DFT results

NbMoTaVO$_{8}$ [Cmm2] / PBE (remark: doubtful) / magnetic moment 0.18 Bohr magnetons per atom
MnCl3 [P3212], sheet, 1 layer / PBE (remark: not the ground state) / magnetic moment 1.00 Bohr magnetons per atom
(001) C2/c FeSiO$_{3}$ clinopyroxene surface, 7.5 Å film / PBE0 / magnetic moment 0.80 Bohr magnetons per atom
(10$\bar{1}$0) MnCrTe$_{2}$ surface [P$\bar{3}$m1], 3.5 Å film / PBEsol / magnetic moment 1.93 Bohr magnetons per atom
(001) Co$_{2}$Fe$_{2}$Mn surface [Immm], 6.1 Å film / r²SCAN+rVV10 / magnetic moment 2.46 Bohr magnetons per atom
CoCl$_{2}$ [P$\bar{3}$m1], isolated sheet, 3 layers / rev-vdW-DF2 / magnetic moment 1.00 Bohr magnetons per atom
CoMnF$_{4}$ [Cmmm] / r²SCANh (remark: not the ground state) / magnetic moment 1.33 Bohr magnetons per atom
Ge4ZrNbTi2O16 [I222] / r2SCAN / magnetic moment 0.04 Bohr magnetons per atom
Cr3AlO4Cl4 [Amm2], sheet, 2 layers / rev-vdW-DF2 / magnetic moment 0.75 Bohr magnetons per atom
(110) CuAg$_{2}$Co surface [P4mm], 5.8 Å film / PBEsol / magnetic moment 0.44 Bohr magnetons per atom
(11$\bar{2}$0) CuCo surface [P$\bar{6}$m2], 6.1 Å film / WC / magnetic moment 0.85 Bohr magnetons per atom
(110) Ni$_{2}$FeMn surface [Pmmm], 6.3 Å film / PBE / magnetic moment 1.99 Bohr magnetons per atom
(10$\bar{1}$0) Mn$_{3}$CrTe$_{4}$ surface [P$\bar{3}$m1], 10.7 Å film / PBEsol (remark: not the ground state; doubtful) / magnetic moment 1.89 Bohr magnetons per atom
(10$\bar{1}$0) PtNi surface [R$\bar{3}$m], 5.5 Å film / PBE / magnetic moment 0.60 Bohr magnetons per atom
Cu$_{2}$LiF$_{5}$ [Cmcm] / PBEsol / magnetic moment 0.25 Bohr magnetons per atom
TiNiO$_{2}$Br$_{2}$ [Pmm2] / rev-vdW-DF2 / magnetic moment 0.33 Bohr magnetons per atom